DFT results

At the DFT-r2SCAN level, solute Zn atoms in Nb2N (P-31m, trigonal) (chemical potentials bounded by the elemental phases or spontaneous vacancy formation, competing compounds not considered) (remark: this method missed its lab check) shows an activation energy for Nb-vacancy-mediated diffusion at equilibrium under Nb-rich conditions, referenced to the most stable site of 5.86 eV and an equilibrium Ea for Nb-vacancy-assisted diffusion from the ground-state site, N-rich of 4.28 eV.